Relaxed structures from a DFT study of Pt(MeCp)Me3 adsorbed on bare Ta(110)

They can include metastable forms and reference structures, such as a clean host or a free molecule. Learned potentials proposed many of the starting structures, and made any amorphous part.

A slab (C9H16PtTa64), relaxed in r2SCAN+rVV10 with the first 32 atoms held:
90
Lattice="11.4097 0 0 -3.8032 10.7572 0 0 0 28" pbc="T T F"
Ta 0.951 1.345 5
Ta 3.803 1.345 5
Ta 6.656 1.345 5
Ta 9.508 1.345 5
Ta 0 4.034 5
Ta 2.852 4.034 5
Ta 5.705 4.034 5
Ta 8.557 4.034 5
Ta -0.951 6.723 5
Ta 1.902 6.723 5
Ta 4.754 6.723 5
Ta 7.606 6.723 5
Ta -1.902 9.412 5
Ta 0.951 9.412 5
Ta 3.803 9.412 5
Ta 6.656 9.412 5
Ta 0 0 7.329
Ta 2.852 0 7.329
Ta 5.705 0 7.329
Ta 8.557 0 7.329
Ta -0.951 2.689 7.329
Ta 1.902 2.689 7.329
Ta 4.754 2.689 7.329
Ta 7.606 2.689 7.329
Ta -1.902 5.379 7.329
Ta 0.951 5.379 7.329
Ta 3.803 5.379 7.329
Ta 6.656 5.379 7.329
Ta -2.852 8.068 7.329
Ta 0 8.068 7.329
Ta 2.852 8.068 7.329
Ta 5.705 8.068 7.329
Ta 0.953 1.332 9.637
Ta 3.81 1.347 9.649
Ta 9.512 1.343 9.644
Ta -0.006 4.038 9.649
Ta 2.832 4.011 9.62
Ta 4.774 6.749 9.635
Ta -1.897 9.411 9.638
Ta 3.799 9.413 9.65
Ta 6.656 9.403 9.636
Ta 6.655 1.353 9.653
Ta 5.694 4.04 9.651
Ta 8.56 4.038 9.658
Ta -0.955 6.729 9.653
Ta 1.893 6.734 9.659
Ta 7.607 6.731 9.656
Ta 0.951 9.427 9.654
Ta 2.853 0.011 11.887
Ta 5.68 0.06 11.908
Ta 7.689 2.637 11.882
Ta -0.897 2.656 11.898
Ta 1.902 2.682 11.855
Ta 4.813 2.771 11.934
Ta -1.856 5.335 11.903
Ta 0.906 5.412 11.906
Ta 3.714 5.466 11.907
Ta -2.817 8.026 11.86
Ta -0.026 8.104 11.905
Ta 2.836 8.152 11.94
Ta 4.745 10.748 11.887
Ta 7.598 10.733 11.873
Ta 5.682 8.049 11.981
Ta 6.662 5.386 12.081
C 5.005 4.57 13.653
C 4.313 6.885 13.718
C 5.849 6.786 13.882
H 7.224 4.99 14.018
C 3.805 5.457 13.996
H 4.89 3.538 14.067
C 6.167 5.357 14.289
H 3.78 7.611 14.347
H 6.363 7.564 14.462
C 3.154 5.202 15.311
H 2.814 4.167 15.393
H 2.308 5.87 15.491
H 6.865 2.942 15.598
H 8.66 4.903 15.786
H 8.315 6.627 16.114
H 3.879 5.377 16.151
Pt 6.178 5.303 16.411
H 5.29 2.928 16.46
C 6.319 3.294 16.476
C 8.168 5.601 16.467
H 6.817 2.996 17.397
H 8.537 5.484 17.484
C 5.995 5.494 18.473
H 5.011 5.142 18.8
H 6.09 6.549 18.756
H 6.755 4.931 19.021

A slab (C9H16PtTa64), relaxed in r2SCAN+rVV10 with the first 32 atoms held:
90
Lattice="11.4097 0 0 -3.8032 10.7572 0 0 0 28" pbc="T T F"
Ta 0.951 1.345 5
Ta 3.803 1.345 5
Ta 6.656 1.345 5
Ta 9.508 1.345 5
Ta 0 4.034 5
Ta 2.852 4.034 5
Ta 5.705 4.034 5
Ta 8.557 4.034 5
Ta -0.951 6.723 5
Ta 1.902 6.723 5
Ta 4.754 6.723 5
Ta 7.606 6.723 5
Ta -1.902 9.412 5
Ta 0.951 9.412 5
Ta 3.803 9.412 5
Ta 6.656 9.412 5
Ta 0 0 7.329
Ta 2.852 0 7.329
Ta 5.705 0 7.329
Ta 8.557 0 7.329
Ta -0.951 2.689 7.329
Ta 1.902 2.689 7.329
Ta 4.754 2.689 7.329
Ta 7.606 2.689 7.329
Ta -1.902 5.379 7.329
Ta 0.951 5.379 7.329
Ta 3.803 5.379 7.329
Ta 6.656 5.379 7.329
Ta -2.852 8.068 7.329
Ta 0 8.068 7.329
Ta 2.852 8.068 7.329
Ta 5.705 8.068 7.329
Ta 0.946 1.338 9.633
Ta 9.493 1.345 9.636
Ta 6.646 1.354 9.646
Ta -0.94 6.718 9.647
Ta 4.761 6.734 9.588
Ta 7.613 6.717 9.638
Ta -1.898 9.398 9.635
Ta 0.952 9.413 9.65
Ta 3.796 9.418 9.634
Ta 6.651 9.406 9.635
Ta 3.8 1.353 9.687
Ta 0.01 4.034 9.689
Ta 2.858 4.044 9.684
Ta 5.698 4.041 9.653
Ta 8.556 4.035 9.651
Ta 1.91 6.721 9.65
Ta 0.023 0.031 11.869
Ta 5.771 0.001 11.876
Ta 7.602 2.65 11.899
Ta 10.356 2.709 11.86
Ta -1.925 5.441 11.877
Ta 6.716 5.355 11.889
Ta 3.854 5.467 11.926
Ta 5.686 8.044 11.86
Ta -0.037 8.052 11.896
Ta 2.809 8.127 11.876
Ta 8.522 8.087 11.887
Ta -0.897 10.664 11.86
Ta 4.784 10.731 11.886
Ta 1.823 2.569 12.049
Ta 4.725 2.757 12.016
Ta 1.032 5.376 12.022
C 3.882 4.139 13.831
H 1.324 1.84 13.87
C 3.392 2.719 13.896
C 1.461 4.09 13.88
C 2.628 5.041 13.872
C 1.943 2.73 14.303
H 4.027 1.97 14.382
H 0.536 4.444 14.357
H 4.632 4.431 14.567
H 3.513 6.719 14.94
H -0.56 1.694 14.963
C 2.646 6.056 15.005
H 1.749 6.68 14.988
H 1.74 0.048 15.126
C -0.43 2.134 15.959
H -0.82 3.158 15.98
H 2.686 5.536 15.976
C 2.054 0.395 16.116
H 3.147 0.392 16.192
Pt 1.529 2.318 16.354
H 10.499 1.525 16.722
H -2.191 10.546 16.904
C 1.272 2.171 18.405
H 0.66 1.315 18.699
H 0.792 3.08 18.785
H 2.249 2.074 18.891

A slab (C9H16PtTa64), relaxed in r2SCAN+rVV10 with the first 32 atoms held:
90
Lattice="11.4097 0 0 -3.8032 10.7572 0 0 0 28" pbc="T T F"
Ta 0.951 1.345 5
Ta 3.803 1.345 5
Ta 6.656 1.345 5
Ta 9.508 1.345 5
Ta 0 4.034 5
Ta 2.852 4.034 5
Ta 5.705 4.034 5
Ta 8.557 4.034 5
Ta -0.951 6.723 5
Ta 1.902 6.723 5
Ta 4.754 6.723 5
Ta 7.606 6.723 5
Ta -1.902 9.412 5
Ta 0.951 9.412 5
Ta 3.803 9.412 5
Ta 6.656 9.412 5
Ta 0 0 7.329
Ta 2.852 0 7.329
Ta 5.705 0 7.329
Ta 8.557 0 7.329
Ta -0.951 2.689 7.329
Ta 1.902 2.689 7.329
Ta 4.754 2.689 7.329
Ta 7.606 2.689 7.329
Ta -1.902 5.379 7.329
Ta 0.951 5.379 7.329
Ta 3.803 5.379 7.329
Ta 6.656 5.379 7.329
Ta -2.852 8.068 7.329
Ta 0 8.068 7.329
Ta 2.852 8.068 7.329
Ta 5.705 8.068 7.329
Ta 3.795 1.329 9.627
Ta 0.949 1.351 9.646
Ta -0.955 6.721 9.64
Ta 4.763 6.739 9.647
Ta 7.599 6.726 9.63
Ta -1.916 9.41 9.636
Ta 0.952 9.404 9.639
Ta 6.652 9.419 9.64
Ta 6.67 1.349 9.662
Ta 9.519 1.354 9.65
Ta 0.013 4.033 9.656
Ta 2.853 4.014 9.656
Ta 8.558 4.031 9.656
Ta 5.712 4.059 9.651
Ta 1.903 6.721 9.657
Ta 3.812 9.413 9.651
Ta 2.857 0.004 11.842
Ta 0.014 0.005 11.895
Ta -0.897 2.678 11.916
Ta 1.944 2.749 11.944
Ta 7.673 2.699 11.942
Ta -1.89 5.366 11.889
Ta 0.881 5.433 11.903
Ta 8.538 8.047 11.871
Ta -0.05 8.097 11.889
Ta 2.8 8.088 11.91
Ta 5.652 8.087 11.867
Ta 1.966 10.698 11.868
Ta 4.813 10.754 11.905
Ta 4.815 2.612 11.961
Ta 6.657 5.388 11.966
Ta 3.792 5.441 12.065
C 3.582 3.564 13.689
C 6.002 3.668 13.744
H 4.878 1.693 13.796
C 5.387 5.089 13.825
H 2.617 3.2 14.112
C 3.916 4.976 14.139
C 4.823 2.781 14.175
H 6.926 3.472 14.313
H 5.91 5.83 14.438
H 5.554 0.183 15.411
H 3.006 1.006 15.379
C 3.432 5.371 15.493
H 6.98 1.236 15.648
H 2.346 5.285 15.576
H 3.728 6.388 15.759
C 6.041 0.886 16.091
C 3.147 1.514 16.336
Pt 4.886 2.527 16.279
H 3.876 4.694 16.271
H 2.372 2.27 16.487
H 6.212 0.432 17.066
H 3.161 0.808 17.163
C 5.058 2.541 18.346
H 6.057 2.899 18.622
H 4.919 1.553 18.791
H 4.317 3.219 18.781

A slab (C9H16PtTa64), relaxed in r2SCAN+rVV10 with the first 32 atoms held:
90
Lattice="11.4097 0 0 -3.8032 10.7572 0 0 0 28" pbc="T T F"
Ta 0.951 1.345 5
Ta 3.803 1.345 5
Ta 6.656 1.345 5
Ta 9.508 1.345 5
Ta 0 4.034 5
Ta 2.852 4.034 5
Ta 5.705 4.034 5
Ta 8.557 4.034 5
Ta -0.951 6.723 5
Ta 1.902 6.723 5
Ta 4.754 6.723 5
Ta 7.606 6.723 5
Ta -1.902 9.412 5
Ta 0.951 9.412 5
Ta 3.803 9.412 5
Ta 6.656 9.412 5
Ta 0 0 7.329
Ta 2.852 0 7.329
Ta 5.705 0 7.329
Ta 8.557 0 7.329
Ta -0.951 2.689 7.329
Ta 1.902 2.689 7.329
Ta 4.754 2.689 7.329
Ta 7.606 2.689 7.329
Ta -1.902 5.379 7.329
Ta 0.951 5.379 7.329
Ta 3.803 5.379 7.329
Ta 6.656 5.379 7.329
Ta -2.852 8.068 7.329
Ta 0 8.068 7.329
Ta 2.852 8.068 7.329
Ta 5.705 8.068 7.329
Ta 0.948 1.35 9.641
Ta 9.506 1.337 9.641
Ta -0.005 4.03 9.627
Ta -0.949 6.734 9.635
Ta 1.905 6.729 9.624
Ta 7.624 6.736 9.623
Ta -1.9 9.422 9.613
Ta 0.943 9.407 9.609
Ta 6.645 9.412 9.643
Ta 6.659 1.35 9.672
Ta 3.798 1.354 9.655
Ta 2.853 4.049 9.69
Ta 5.691 4.02 9.671
Ta 8.544 4.019 9.662
Ta 4.755 6.713 9.7
Ta 3.804 9.414 9.656
Ta -0.928 2.649 11.83
Ta -2.786 8.074 11.845
Ta 2.838 8.057 11.836
Ta 2.805 0.019 11.866
Ta 1.882 2.737 11.949
Ta -1.881 5.367 11.852
Ta 0.891 5.432 11.876
Ta 6.729 5.415 11.884
Ta -0.009 8.12 11.889
Ta 5.704 8.095 11.946
Ta 1.809 10.721 11.886
Ta 7.614 10.733 11.889
Ta 4.822 10.753 11.946
Ta 4.762 2.661 12.003
Ta 7.606 2.7 12.018
Ta 3.736 5.351 12.059
H 6.856 6.95 13.352
C 6.023 1.308 13.648
C 2.054 4.456 13.653
C 7.556 1.226 13.755
H 7.91 0.155 13.911
H 5.572 0.279 13.909
Pt 5.562 4.315 13.993
C 6.015 6.426 14.014
H 1.996 3.425 14.089
H 1.211 4.996 14.131
H 5.148 7.098 14.142
H 2.959 4.847 14.155
C 5.573 2.296 14.692
H 9.917 2.745 14.779
C 7.906 2.033 14.943
H 6.592 6.492 14.943
H 4.653 2.051 15.218
H 9.77 1.166 15.527
C 9.292 2.148 15.46
C 6.781 2.582 15.49
C 4.589 4.809 15.838
H 3.986 5.718 15.782
H 3.959 3.982 16.17
H 9.314 2.627 16.439
H 6.774 3.163 16.403
H 5.372 4.977 16.583

A slab (C9H16PtTa64), relaxed in r2SCAN+rVV10 with the first 32 atoms held:
90
Lattice="11.4097 0 0 -3.8032 10.7572 0 0 0 28" pbc="T T F"
Ta 0.951 1.345 5
Ta 3.803 1.345 5
Ta 6.656 1.345 5
Ta 9.508 1.345 5
Ta 0 4.034 5
Ta 2.852 4.034 5
Ta 5.705 4.034 5
Ta 8.557 4.034 5
Ta -0.951 6.723 5
Ta 1.902 6.723 5
Ta 4.754 6.723 5
Ta 7.606 6.723 5
Ta -1.902 9.412 5
Ta 0.951 9.412 5
Ta 3.803 9.412 5
Ta 6.656 9.412 5
Ta 0 0 7.329
Ta 2.852 0 7.329
Ta 5.705 0 7.329
Ta 8.557 0 7.329
Ta -0.951 2.689 7.329
Ta 1.902 2.689 7.329
Ta 4.754 2.689 7.329
Ta 7.606 2.689 7.329
Ta -1.902 5.379 7.329
Ta 0.951 5.379 7.329
Ta 3.803 5.379 7.329
Ta 6.656 5.379 7.329
Ta -2.852 8.068 7.329
Ta 0 8.068 7.329
Ta 2.852 8.068 7.329
Ta 5.705 8.068 7.329
Ta 0.938 1.338 9.644
Ta 3.806 1.345 9.621
Ta 6.662 1.343 9.639
Ta 9.505 1.351 9.649
Ta -0.009 4.031 9.643
Ta 2.852 4.03 9.634
Ta 1.903 6.715 9.646
Ta 4.766 6.733 9.649
Ta 7.6 6.723 9.647
Ta 0.958 9.414 9.639
Ta 3.811 9.409 9.648
Ta 8.549 4.039 9.653
Ta 5.714 4.051 9.669
Ta -0.964 6.718 9.65
Ta -1.902 9.405 9.659
Ta 6.654 9.403 9.681
Ta 4.756 2.683 11.845
Ta 3.8 5.416 11.821
Ta -0.881 10.756 11.843
Ta 5.675 0.02 11.884
Ta 8.501 0.04 11.887
Ta 11.35 0.034 11.91
Ta -0.934 2.684 11.905
Ta 1.892 2.681 11.876
Ta 7.61 2.693 11.875
Ta 0.973 5.322 11.877
Ta -1.899 5.373 11.899
Ta -2.816 8.026 11.949
Ta 0.049 8.03 11.879
Ta 2.817 8.101 11.882
Ta 6.675 5.385 12.136
Ta 5.621 8.061 12.083
H -2.52 9.601 13.243
H 6.319 4.381 13.822
H 4.742 8.69 13.779
C 8.09 9.183 14.028
Pt 7.3 7.189 14.143
H 7.308 9.968 14.124
H 0.01 7.969 14.342
C 5.424 8.114 14.538
C 6.487 5.268 14.553
H -2.672 9.293 14.906
H 5.494 5.37 15.003
H 4.745 7.398 15.002
H 0.324 6.402 15.091
H 5.654 8.912 15.246
H 7.145 4.777 15.271
C 0.003 7.42 15.318
H 9.178 5.518 15.406
C 9.011 6.54 15.724
C -1.334 7.474 15.937
H 0.764 7.916 15.923
C 7.872 7.014 16.469
H 7.037 6.411 16.795
C -1.815 8.492 16.773
C 8.261 8.221 17.105
H -1.246 9.357 17.089
H 7.63 8.822 17.744

A slab (C9H16PtTa64), relaxed in rev-vdW-DF2 with the first 32 atoms held:
90
Lattice="11.4314 0 0 -3.8105 10.7776 0 0 0 28.0532" pbc="T T F"
Ta 0.953 1.348 5.01
Ta 3.81 1.348 5.01
Ta 6.669 1.348 5.01
Ta 9.526 1.348 5.01
Ta 0 4.042 5.01
Ta 2.857 4.042 5.01
Ta 5.716 4.042 5.01
Ta 8.573 4.042 5.01
Ta -0.953 6.736 5.01
Ta 1.906 6.736 5.01
Ta 4.763 6.736 5.01
Ta 7.621 6.736 5.01
Ta -1.906 9.43 5.01
Ta 0.953 9.43 5.01
Ta 3.81 9.43 5.01
Ta 6.669 9.43 5.01
Ta 0 0 7.343
Ta 2.857 0 7.343
Ta 5.716 0 7.343
Ta 8.573 0 7.343
Ta -0.953 2.694 7.343
Ta 1.906 2.694 7.343
Ta 4.763 2.694 7.343
Ta 7.621 2.694 7.343
Ta -1.906 5.389 7.343
Ta 0.953 5.389 7.343
Ta 3.81 5.389 7.343
Ta 6.669 5.389 7.343
Ta -2.857 8.083 7.343
Ta 0 8.083 7.343
Ta 2.857 8.083 7.343
Ta 5.716 8.083 7.343
Ta 3.815 1.348 9.639
Ta 0.939 1.343 9.663
Ta 6.677 1.344 9.655
Ta 9.523 1.353 9.669
Ta -0.01 4.042 9.665
Ta 2.856 4.04 9.651
Ta 8.563 4.05 9.676
Ta 5.727 4.059 9.687
Ta -0.97 6.732 9.67
Ta 1.906 6.729 9.663
Ta 4.777 6.747 9.673
Ta 7.613 6.736 9.668
Ta -1.906 9.424 9.676
Ta 0.962 9.432 9.654
Ta 3.82 9.424 9.671
Ta 6.663 9.418 9.7
Ta 3.802 5.425 11.845
Ta 2.926 0.003 11.858
Ta 5.693 0.017 11.902
Ta 8.527 0.034 11.906
Ta 11.367 0.033 11.925
Ta -0.939 2.688 11.92
Ta 1.894 2.689 11.892
Ta 4.764 2.689 11.861
Ta 7.621 2.694 11.888
Ta 0.97 5.344 11.897
Ta 9.524 5.389 11.927
Ta 0.04 8.056 11.89
Ta 2.819 8.108 11.902
Ta -2.819 8.041 11.972
Ta 6.692 5.397 12.147
Ta 5.639 8.075 12.095
H -2.518 9.608 13.291
H 6.321 4.38 13.843
H 4.776 8.694 13.843
C 8.105 9.187 14.07
Pt 7.308 7.191 14.167
H 7.317 9.977 14.163
H 0.021 7.87 14.408
C 6.493 5.263 14.584
C 5.438 8.121 14.615
H 5.496 5.366 15.042
H -2.68 9.29 14.962
H 4.753 7.394 15.072
H 7.163 4.766 15.302
H 0.382 6.398 15.321
H 5.671 8.92 15.333
C 0.016 7.428 15.445
H 9.208 5.52 15.487
C 9.039 6.545 15.817
C -1.339 7.489 16.036
H 0.751 8.012 16.017
C 7.871 7.027 16.516
H 7.031 6.416 16.843
C -1.851 8.528 16.844
C 8.239 8.254 17.148
H -1.289 9.405 17.165
H 7.582 8.865 17.765

A slab (C9H16PtTa64), relaxed in vdW-DF2 with the first 32 atoms held:
90
Lattice="11.7143 0 0 -3.9048 11.0444 0 0 0 28.7476" pbc="T T F"
Ta 0.976 1.381 5.134
Ta 3.905 1.381 5.134
Ta 6.834 1.381 5.134
Ta 9.762 1.381 5.134
Ta 0 4.142 5.134
Ta 2.928 4.142 5.134
Ta 5.857 4.142 5.134
Ta 8.786 4.142 5.134
Ta -0.976 6.902 5.134
Ta 1.953 6.902 5.134
Ta 4.881 6.902 5.134
Ta 7.809 6.902 5.134
Ta -1.953 9.663 5.134
Ta 0.976 9.663 5.134
Ta 3.905 9.663 5.134
Ta 6.834 9.663 5.134
Ta 0 0 7.525
Ta 2.928 0 7.525
Ta 5.857 0 7.525
Ta 8.786 0 7.525
Ta -0.976 2.761 7.525
Ta 1.953 2.761 7.525
Ta 4.881 2.761 7.525
Ta 7.809 2.761 7.525
Ta -1.953 5.523 7.525
Ta 0.976 5.523 7.525
Ta 3.905 5.523 7.525
Ta 6.834 5.523 7.525
Ta -2.928 8.283 7.525
Ta 0 8.283 7.525
Ta 2.928 8.283 7.525
Ta 5.857 8.283 7.525
Ta 0.965 1.385 9.899
Ta 3.913 1.375 9.875
Ta 6.84 1.375 9.889
Ta 9.76 1.385 9.912
Ta -0.009 4.147 9.9
Ta 2.922 4.138 9.893
Ta 5.869 4.155 9.926
Ta 8.777 4.152 9.911
Ta -0.993 6.902 9.909
Ta 1.953 6.897 9.909
Ta 4.888 6.907 9.913
Ta 7.808 6.902 9.917
Ta -1.949 9.652 9.925
Ta 0.986 9.665 9.894
Ta 3.92 9.652 9.902
Ta 6.829 9.659 9.933
Ta 4.878 2.738 12.14
Ta 3.852 5.541 12.145
Ta 3.015 0 12.151
Ta 5.855 0.006 12.192
Ta 11.655 0.089 12.175
Ta 7.819 2.742 12.159
Ta -0.954 2.774 12.201
Ta 1.94 2.761 12.194
Ta 0.989 5.477 12.189
Ta 9.729 5.548 12.229
Ta 0.037 8.266 12.169
Ta 2.933 8.3 12.195
Ta 4.854 11.041 12.197
Ta -2.88 8.235 12.288
Ta 5.804 8.278 12.271
Ta 6.859 5.519 12.414
H -2.705 9.734 13.814
H 6.478 4.453 14.192
Pt 7.446 7.274 14.488
C 8.335 9.267 14.614
H 7.574 10.025 14.826
C 6.638 5.287 14.943
H 0.538 7.673 14.97
H 5.203 8.736 15.187
H 5.665 5.375 15.43
H -2.686 9.219 15.459
H 7.353 4.837 15.631
H -1.876 5.365 15.847
H 0.773 6.119 15.764
C 5.889 8.143 15.796
C 0.472 7.154 15.951
C -1.959 6.321 16.345
H 5.35 7.333 16.282
C -0.9 7.244 16.53
H 6.376 8.778 16.531
H 1.222 7.627 16.591
C 8.609 6.814 17.034
H 7.729 6.248 17.291
C -1.396 8.318 17.353
C -2.723 8.055 17.676
H -0.815 9.173 17.67
H 8.349 8.659 18.299

A slab (C9H16PtTa64), relaxed in rev-vdW-DF2 with the first 32 atoms held:
90
Lattice="11.4314 0 0 -3.8105 10.7776 0 0 0 28.0532" pbc="T T F"
Ta 0.953 1.348 5.01
Ta 3.81 1.348 5.01
Ta 6.669 1.348 5.01
Ta 9.526 1.348 5.01
Ta 0 4.042 5.01
Ta 2.857 4.042 5.01
Ta 5.716 4.042 5.01
Ta 8.573 4.042 5.01
Ta -0.953 6.736 5.01
Ta 1.906 6.736 5.01
Ta 4.763 6.736 5.01
Ta 7.621 6.736 5.01
Ta -1.906 9.43 5.01
Ta 0.953 9.43 5.01
Ta 3.81 9.43 5.01
Ta 6.669 9.43 5.01
Ta 0 0 7.343
Ta 2.857 0 7.343
Ta 5.716 0 7.343
Ta 8.573 0 7.343
Ta -0.953 2.694 7.343
Ta 1.906 2.694 7.343
Ta 4.763 2.694 7.343
Ta 7.621 2.694 7.343
Ta -1.906 5.389 7.343
Ta 0.953 5.389 7.343
Ta 3.81 5.389 7.343
Ta 6.669 5.389 7.343
Ta -2.857 8.083 7.343
Ta 0 8.083 7.343
Ta 2.857 8.083 7.343
Ta 5.716 8.083 7.343
Ta -0.005 4.036 9.646
Ta 1.911 6.74 9.646
Ta 7.637 6.749 9.644
Ta -1.902 9.439 9.633
Ta 0.945 9.422 9.622
Ta 9.524 1.343 9.664
Ta 0.953 1.352 9.655
Ta 3.806 1.355 9.678
Ta 6.673 1.355 9.693
Ta 5.704 4.028 9.694
Ta 8.557 4.029 9.68
Ta 2.863 4.057 9.713
Ta -0.951 6.743 9.652
Ta 4.763 6.725 9.709
Ta 3.811 9.431 9.68
Ta 6.654 9.431 9.664
Ta 2.82 0.017 11.886
Ta -0.932 2.666 11.855
Ta -1.896 5.381 11.872
Ta 0.89 5.438 11.889
Ta 6.732 5.427 11.916
Ta -2.794 8.095 11.863
Ta -0.004 8.13 11.902
Ta 2.846 8.065 11.871
Ta 5.697 8.11 11.946
Ta 1.825 10.734 11.899
Ta -3.797 10.766 11.905
Ta 1.898 2.734 11.962
Ta 4.778 2.662 12.031
Ta 7.62 2.707 12.043
Ta 4.837 10.774 11.967
Ta 3.751 5.365 12.072
H 6.868 6.959 13.403
C 6.046 1.298 13.682
C 2.058 4.463 13.67
C 7.578 1.233 13.793
H 7.949 0.157 13.945
H 5.6 0.256 13.935
Pt 5.588 4.311 14.042
H 1.994 3.426 14.111
H 1.209 5.012 14.149
C 6.082 6.413 14.11
H 2.971 4.858 14.174
H 5.214 7.077 14.283
C 5.58 2.276 14.733
H 9.944 2.751 14.804
C 7.923 2.042 14.985
H 6.718 6.46 15.013
H 4.648 2.028 15.254
C 9.311 2.172 15.507
C 6.784 2.577 15.536
H 9.793 1.186 15.611
H 3.983 5.719 15.819
C 4.595 4.808 15.888
H 3.962 3.97 16.212
H 9.329 2.686 16.478
H 6.768 3.145 16.465
H 5.375 4.984 16.645

A slab (C9H16PtTa64), relaxed in vdW-DF2 with the first 32 atoms held:
90
Lattice="11.7143 0 0 -3.9048 11.0444 0 0 0 28.7476" pbc="T T F"
Ta 0.976 1.381 5.134
Ta 3.905 1.381 5.134
Ta 6.834 1.381 5.134
Ta 9.762 1.381 5.134
Ta 0 4.142 5.134
Ta 2.928 4.142 5.134
Ta 5.857 4.142 5.134
Ta 8.786 4.142 5.134
Ta -0.976 6.902 5.134
Ta 1.953 6.902 5.134
Ta 4.881 6.902 5.134
Ta 7.809 6.902 5.134
Ta -1.953 9.663 5.134
Ta 0.976 9.663 5.134
Ta 3.905 9.663 5.134
Ta 6.834 9.663 5.134
Ta 0 0 7.525
Ta 2.928 0 7.525
Ta 5.857 0 7.525
Ta 8.786 0 7.525
Ta -0.976 2.761 7.525
Ta 1.953 2.761 7.525
Ta 4.881 2.761 7.525
Ta 7.809 2.761 7.525
Ta -1.953 5.523 7.525
Ta 0.976 5.523 7.525
Ta 3.905 5.523 7.525
Ta 6.834 5.523 7.525
Ta -2.928 8.283 7.525
Ta 0 8.283 7.525
Ta 2.928 8.283 7.525
Ta 5.857 8.283 7.525
Ta 0.983 1.389 9.895
Ta 3.902 1.388 9.912
Ta 6.835 1.388 9.94
Ta 9.764 1.378 9.892
Ta -0.002 4.142 9.884
Ta 5.848 4.133 9.945
Ta 8.768 4.13 9.918
Ta -0.976 6.908 9.892
Ta 1.958 6.903 9.879
Ta 4.875 6.888 9.946
Ta 7.819 6.907 9.891
Ta -1.949 9.668 9.868
Ta 0.963 9.654 9.858
Ta 3.904 9.665 9.923
Ta 6.823 9.67 9.895
Ta 2.937 4.153 9.96
Ta -0.958 2.735 12.127
Ta -2.864 8.29 12.144
Ta 2.89 0.019 12.166
Ta 8.884 0.008 12.238
Ta 9.762 5.516 12.159
Ta 0.933 5.565 12.186
Ta 6.883 5.554 12.235
Ta 2.903 8.248 12.156
Ta -0.005 8.322 12.188
Ta 5.829 8.349 12.18
Ta -3.884 11.036 12.193
Ta 1.849 10.99 12.193
Ta 4.89 2.709 12.32
Ta 1.944 2.793 12.261
Ta 7.83 2.779 12.328
Ta 3.865 5.499 12.359
H 6.872 7.083 13.962
C 6.198 1.276 14.051
C 1.998 4.555 14.099
C 7.743 1.267 14.159
H 5.787 0.243 14.303
H 8.147 0.218 14.253
Pt 5.684 4.381 14.42
H 1.949 3.518 14.498
H 2.892 4.969 14.577
H 1.145 5.073 14.571
C 6.267 6.495 14.712
H 5.413 7.105 15.002
C 5.719 2.248 15.111
H 10.088 2.722 15.335
C 8.055 2.006 15.415
H 6.968 6.418 15.549
H 4.776 2.009 15.594
C 9.44 2.119 15.985
C 6.904 2.508 15.963
H 9.915 1.136 16.069
C 4.646 4.781 16.337
H 4.051 5.692 16.29
H 4.008 3.932 16.585
H 6.863 3.049 16.898
H 9.425 2.585 16.972
H 5.416 4.901 17.102
